Relaxed structures from a DFT study of these cases:
- a 2-atom Cu cluster on TiN(111), with a full layer of O in the places of the next N, and H on one O in three
- a single Cu adatom on TiN(111), with a full layer of O in the places of the next N, and H on one O in three
- a 3-atom Cu cluster on TiN(111), with a full layer of O in the places of the next N, and H on one O in three
- a 4-atom Cu cluster on TiN(111), with a full layer of O in the places of the next N, and H on one O in three
- a 5-atom Cu cluster on TiN(111), with a full layer of O in the places of the next N, and H on one O in three
- a 6-atom Cu cluster on TiN(111), with a full layer of O in the places of the next N, and H on one O in three

They can include metastable forms and reference structures, such as a clean host or a free molecule. Learned potentials proposed many of the starting structures, and made any amorphous part.

A slab (CuH4N36O24Ti48), relaxed in r2SCAN+rVV10 with the first 48 atoms held:
113
Lattice="10.3475 0 0 -5.1737 8.9612 0 0 0 28.8" pbc="T T F"
O 4.307 1.491 2
O 9.481 1.491 2
O 1.72 2.984 2
O 6.894 2.984 2
O -0.866 4.478 2
O 4.307 4.478 2
O 1.72 5.971 2
O 6.894 5.971 2
O -0.866 7.465 2
O 4.307 7.465 2
O -3.454 8.958 2
O 1.72 8.958 2
Ti 0.858 1.491 2.95
Ti 6.032 1.491 2.95
Ti 3.445 2.984 2.95
Ti 8.618 2.984 2.95
Ti 0.858 4.478 2.95
Ti 6.032 4.478 2.95
Ti -1.729 5.971 2.95
Ti 3.445 5.971 2.95
Ti 0.858 7.465 2.95
Ti 6.031 7.465 2.95
Ti -1.729 8.958 2.95
Ti 3.445 8.958 2.95
N 2.583 1.491 4.17
N 7.756 1.491 4.17
N -0.004 2.984 4.17
N 5.17 2.984 4.17
N 2.583 4.478 4.17
N 7.756 4.478 4.17
N -0.004 5.971 4.17
N 5.17 5.971 4.17
N -2.591 7.465 4.17
N 2.583 7.465 4.17
N -0.004 8.958 4.17
N 5.17 8.958 4.17
Ti 4.307 1.491 5.389
Ti 9.481 1.491 5.389
Ti 1.72 2.984 5.389
Ti 6.894 2.984 5.389
Ti -0.866 4.478 5.389
Ti 4.307 4.478 5.389
Ti 1.72 5.971 5.389
Ti 6.894 5.971 5.389
Ti -0.866 7.465 5.389
Ti 4.307 7.465 5.389
Ti -3.454 8.958 5.389
Ti 1.72 8.958 5.389
N 0.858 1.493 6.616
N 6.03 1.493 6.615
N 3.447 2.984 6.615
N 8.624 2.98 6.615
N 0.856 4.476 6.617
N 6.029 4.473 6.613
N -1.73 5.973 6.612
N 3.439 5.973 6.615
N 0.86 7.466 6.616
N 6.034 7.464 6.612
N -1.729 8.958 6.616
N 3.445 8.955 6.617
Ti 5.171 0 7.842
Ti 2.585 1.494 7.842
Ti 7.749 1.486 7.843
Ti 2.583 4.469 7.843
Ti 7.76 4.474 7.833
Ti -0.007 5.974 7.842
Ti 5.165 5.972 7.833
Ti 5.173 8.957 7.842
Ti 0.001 2.982 7.863
Ti 5.167 2.981 7.86
Ti -2.589 7.468 7.853
Ti 2.578 7.468 7.863
N -0.856 1.5 9.076
N 4.314 1.503 9.078
N 1.707 2.986 9.078
N 6.886 2.984 9.065
N -0.86 4.466 9.071
N 4.311 4.471 9.065
N -3.448 5.981 9.062
N 1.723 5.985 9.076
N -0.871 7.454 9.06
N 4.294 7.465 9.07
N -3.461 8.948 9.06
N 1.728 8.948 9.078
Ti 3.461 0.025 10.164
Ti 6.094 1.429 10.243
Ti 3.361 3.007 10.243
Ti 6.072 4.547 10.23
Ti -1.688 5.895 10.247
Ti 5.945 7.462 10.247
Ti 8.668 0.068 10.257
Ti 0.898 1.424 10.259
Ti 8.536 2.989 10.254
Ti 0.895 4.556 10.257
Ti 3.49 5.902 10.254
Ti 0.781 7.466 10.259
O 7.764 1.494 11.283
O 2.582 4.486 11.283
O 7.751 4.479 11.275
O -0.012 5.974 11.284
O 5.173 5.967 11.275
O 5.175 8.953 11.284
O 2.572 1.513 11.38
O -0.009 2.986 11.386
O 5.178 2.999 11.407
O -2.6 7.45 11.377
O 2.587 7.461 11.386
O 0.02 8.96 11.38
H -0.014 2.986 12.348
H -2.636 7.388 12.338
H 2.589 7.456 12.348
H 5.277 3.173 12.351
Cu 3.943 0.861 12.547

A slab (CuH4N36O24Ti48), relaxed in r2SCAN+rVV10 with the first 48 atoms held:
113
Lattice="10.3475 0 0 -5.1737 8.9612 0 0 0 28.8" pbc="T T F"
O 4.307 1.491 2
O 9.481 1.491 2
O 1.72 2.984 2
O 6.894 2.984 2
O -0.866 4.478 2
O 4.307 4.478 2
O 1.72 5.971 2
O 6.894 5.971 2
O -0.866 7.465 2
O 4.307 7.465 2
O -3.454 8.958 2
O 1.72 8.958 2
Ti 0.858 1.491 2.95
Ti 6.032 1.491 2.95
Ti 3.445 2.984 2.95
Ti 8.618 2.984 2.95
Ti 0.858 4.478 2.95
Ti 6.032 4.478 2.95
Ti -1.729 5.971 2.95
Ti 3.445 5.971 2.95
Ti 0.858 7.465 2.95
Ti 6.031 7.465 2.95
Ti -1.729 8.958 2.95
Ti 3.445 8.958 2.95
N 2.583 1.491 4.17
N 7.756 1.491 4.17
N -0.004 2.984 4.17
N 5.17 2.984 4.17
N 2.583 4.478 4.17
N 7.756 4.478 4.17
N -0.004 5.971 4.17
N 5.17 5.971 4.17
N -2.591 7.465 4.17
N 2.583 7.465 4.17
N -0.004 8.958 4.17
N 5.17 8.958 4.17
Ti 4.307 1.491 5.389
Ti 9.481 1.491 5.389
Ti 1.72 2.984 5.389
Ti 6.894 2.984 5.389
Ti -0.866 4.478 5.389
Ti 4.307 4.478 5.389
Ti 1.72 5.971 5.389
Ti 6.894 5.971 5.389
Ti -0.866 7.465 5.389
Ti 4.307 7.465 5.389
Ti -3.454 8.958 5.389
Ti 1.72 8.958 5.389
N 0.857 1.493 6.612
N 6.026 1.493 6.615
N 3.447 2.985 6.616
N 8.621 2.984 6.612
N 0.858 4.478 6.616
N 6.032 4.475 6.617
N -1.729 5.974 6.616
N 3.444 5.973 6.615
N 0.861 7.465 6.615
N 6.036 7.461 6.615
N -1.731 8.957 6.617
N 3.443 8.954 6.613
Ti 2.58 1.493 7.842
Ti 7.752 1.493 7.833
Ti 2.585 4.481 7.841
Ti 7.76 4.476 7.842
Ti -0.003 5.974 7.841
Ti 5.162 5.967 7.843
Ti -0.004 8.95 7.843
Ti 5.174 8.956 7.833
Ti -0.002 2.988 7.854
Ti 5.165 2.988 7.863
Ti -2.586 7.463 7.863
Ti 2.581 7.462 7.86
N -0.86 1.501 9.062
N 4.31 1.505 9.075
N 1.716 2.973 9.059
N 6.881 2.985 9.071
N -0.874 4.468 9.059
N 4.316 4.467 9.077
N -3.443 5.981 9.075
N 1.728 5.985 9.076
N -0.88 7.467 9.077
N 4.3 7.466 9.065
N -3.446 8.947 9.071
N 1.725 8.952 9.065
Ti 8.66 0.068 10.231
Ti 0.9 1.415 10.247
Ti 8.532 2.982 10.247
Ti 0.874 4.506 10.162
Ti 3.506 5.91 10.241
Ti 0.774 7.488 10.241
Ti 3.482 0.075 10.257
Ti 6.078 1.422 10.253
Ti 3.369 2.986 10.257
Ti 6.081 4.549 10.256
Ti -1.689 5.906 10.257
Ti 5.95 7.47 10.253
O 5.17 0.006 11.282
O 10.339 0 11.275
O 2.576 1.494 11.284
O 7.761 1.488 11.275
O 7.762 4.474 11.284
O 5.177 5.976 11.282
O -0.012 2.97 11.377
O 5.174 2.982 11.385
O 2.606 4.481 11.378
O -0.013 5.993 11.378
O -2.595 7.468 11.385
O 2.592 7.481 11.402
H -0.047 2.91 12.337
H 5.176 2.975 12.347
H -2.603 7.465 12.347
H 2.682 7.637 12.349
Cu 1.356 5.34 12.548

A slab (CuH4N36O24Ti48), relaxed in RPBE with the first 48 atoms held:
113
Lattice="10.3475 0 0 -5.1737 8.9612 0 0 0 28.8" pbc="T T F"
O 4.307 1.491 2
O 9.481 1.491 2
O 1.72 2.984 2
O 6.894 2.984 2
O -0.866 4.478 2
O 4.307 4.478 2
O 1.72 5.971 2
O 6.894 5.971 2
O -0.866 7.465 2
O 4.307 7.465 2
O -3.454 8.958 2
O 1.72 8.958 2
Ti 0.858 1.491 2.95
Ti 6.032 1.491 2.95
Ti 3.445 2.984 2.95
Ti 8.619 2.984 2.95
Ti 0.858 4.478 2.95
Ti 6.032 4.478 2.95
Ti -1.729 5.971 2.95
Ti 3.445 5.971 2.95
Ti 0.858 7.465 2.95
Ti 6.031 7.465 2.95
Ti -1.729 8.958 2.95
Ti 3.445 8.958 2.95
N 2.583 1.491 4.17
N 7.756 1.491 4.17
N -0.004 2.984 4.17
N 5.17 2.984 4.17
N 2.583 4.478 4.17
N 7.756 4.478 4.17
N -0.004 5.971 4.17
N 5.17 5.971 4.17
N -2.591 7.465 4.17
N 2.583 7.465 4.17
N -0.004 8.958 4.17
N 5.17 8.958 4.17
Ti 4.307 1.491 5.389
Ti 9.481 1.491 5.389
Ti 1.72 2.984 5.389
Ti 6.894 2.984 5.389
Ti -0.866 4.478 5.389
Ti 4.307 4.478 5.389
Ti 1.72 5.971 5.389
Ti 6.894 5.971 5.389
Ti -0.866 7.465 5.389
Ti 4.307 7.465 5.389
Ti -3.454 8.958 5.389
Ti 1.72 8.958 5.389
N 0.858 1.494 6.648
N 6.031 1.493 6.647
N 3.447 2.985 6.647
N 8.623 2.981 6.648
N 0.856 4.476 6.648
N 6.03 4.475 6.646
N -1.73 5.974 6.644
N 3.44 5.973 6.648
N 0.861 7.466 6.648
N 6.034 7.465 6.644
N -1.729 8.958 6.647
N 3.445 8.956 6.648
Ti 5.172 0 7.893
Ti 2.584 1.494 7.893
Ti 7.748 1.487 7.898
Ti 0.001 2.982 7.913
Ti 5.168 2.982 7.908
Ti 2.583 4.469 7.898
Ti 7.761 4.477 7.888
Ti -0.006 5.974 7.897
Ti 5.167 5.975 7.888
Ti -2.589 7.469 7.903
Ti 2.578 7.468 7.913
Ti 5.173 8.958 7.897
N -0.855 1.5 9.15
N 4.314 1.503 9.144
N 6.886 2.984 9.139
N -0.859 4.466 9.144
N 4.311 4.471 9.139
N -3.448 5.98 9.136
N 1.723 5.986 9.149
N -0.873 7.457 9.134
N 4.293 7.465 9.144
N -3.457 8.949 9.134
N 1.708 2.986 9.151
N 1.728 8.948 9.151
Ti 3.468 0.037 10.27
Ti 6.084 1.428 10.34
Ti 3.365 2.998 10.34
Ti 8.538 2.987 10.346
Ti 6.072 4.546 10.328
Ti -1.69 5.897 10.339
Ti 3.488 5.903 10.346
Ti 5.949 7.461 10.339
Ti 8.668 0.068 10.35
Ti 0.902 1.425 10.352
Ti 0.895 4.555 10.35
Ti 0.779 7.47 10.352
O 7.761 1.494 11.402
O 2.583 4.483 11.402
O 7.754 4.479 11.396
O -0.01 5.974 11.405
O 5.172 5.97 11.396
O 5.175 8.955 11.405
O 5.159 0.016 11.493
O 2.604 1.491 11.493
O -0.005 2.984 11.521
O 5.18 3.003 11.527
O -2.602 7.445 11.511
O 2.583 7.464 11.521
H -0.017 2.987 12.49
H 5.243 3.112 12.49
H -2.639 7.381 12.478
H 2.592 7.455 12.49
Cu 3.904 0.793 12.865

A slab (CuH4N36O24Ti48), relaxed in PBEsol with the first 48 atoms held:
113
Lattice="10.3475 0 0 -5.1737 8.9612 0 0 0 28.8" pbc="T T F"
O 4.307 1.491 2
O 9.481 1.491 2
O 1.72 2.984 2
O 6.894 2.984 2
O -0.866 4.478 2
O 4.307 4.478 2
O 1.72 5.971 2
O 6.894 5.971 2
O -0.866 7.465 2
O 4.307 7.465 2
O -3.454 8.958 2
O 1.72 8.958 2
Ti 0.858 1.491 2.95
Ti 6.032 1.491 2.95
Ti 3.445 2.984 2.95
Ti 8.619 2.984 2.95
Ti 0.858 4.478 2.95
Ti 6.032 4.478 2.95
Ti -1.729 5.971 2.95
Ti 3.445 5.971 2.95
Ti 0.858 7.465 2.95
Ti 6.031 7.465 2.95
Ti -1.729 8.958 2.95
Ti 3.445 8.958 2.95
N 2.583 1.491 4.17
N 7.756 1.491 4.17
N -0.004 2.984 4.17
N 5.17 2.984 4.17
N 2.583 4.478 4.17
N 7.756 4.478 4.17
N -0.004 5.971 4.17
N 5.17 5.971 4.17
N -2.591 7.465 4.17
N 2.583 7.465 4.17
N -0.004 8.958 4.17
N 5.17 8.958 4.17
Ti 4.307 1.491 5.389
Ti 9.481 1.491 5.389
Ti 1.72 2.984 5.389
Ti 6.894 2.984 5.389
Ti -0.866 4.478 5.389
Ti 4.307 4.478 5.389
Ti 1.72 5.971 5.389
Ti 6.894 5.971 5.389
Ti -0.866 7.465 5.389
Ti 4.307 7.465 5.389
Ti -3.454 8.958 5.389
Ti 1.72 8.958 5.389
N 0.858 1.494 6.603
N 6.031 1.493 6.603
N 3.448 2.985 6.603
N 8.624 2.981 6.602
N 0.856 4.477 6.603
N 6.029 4.473 6.6
N -1.73 5.974 6.599
N 3.439 5.974 6.602
N 0.861 7.467 6.603
N 6.035 7.465 6.599
N -1.729 8.958 6.603
N 3.445 8.956 6.603
Ti 5.172 0.001 7.82
Ti 2.585 1.495 7.819
Ti 7.751 1.487 7.819
Ti 0.001 2.983 7.844
Ti 5.167 2.98 7.843
Ti 2.582 4.471 7.819
Ti 7.76 4.476 7.81
Ti -0.007 5.975 7.817
Ti 5.166 5.973 7.81
Ti -2.59 7.467 7.834
Ti 2.579 7.469 7.844
Ti 5.174 8.958 7.817
N -0.855 1.5 9.041
N 4.314 1.503 9.045
N 1.707 2.986 9.043
N 6.886 2.985 9.031
N -0.859 4.466 9.036
N 4.312 4.471 9.031
N -3.447 5.982 9.028
N 1.723 5.986 9.041
N -0.871 7.455 9.027
N 4.294 7.465 9.036
N -3.459 8.949 9.027
N 1.729 8.948 9.043
Ti 3.461 0.025 10.121
Ti 8.668 0.069 10.212
Ti 0.894 1.423 10.215
Ti 6.095 1.428 10.198
Ti 3.359 3.008 10.199
Ti 8.534 2.989 10.209
Ti 0.896 4.556 10.212
Ti 6.075 4.553 10.188
Ti -1.687 5.893 10.203
Ti 3.492 5.9 10.209
Ti 0.781 7.462 10.215
Ti 5.943 7.462 10.203
O 7.765 1.495 11.239
O 2.582 4.487 11.239
O 7.753 4.479 11.232
O -0.01 5.973 11.241
O 5.173 5.969 11.232
O 5.173 8.954 11.241
O 2.56 1.521 11.344
O -0.011 2.987 11.336
O -2.6 7.45 11.326
O 2.588 7.46 11.336
O 0.034 8.954 11.344
O 5.181 3.003 11.354
H -0.016 2.984 12.307
H 5.267 3.153 12.312
H -2.622 7.413 12.297
H 2.588 7.455 12.307
Cu 3.951 0.873 12.453
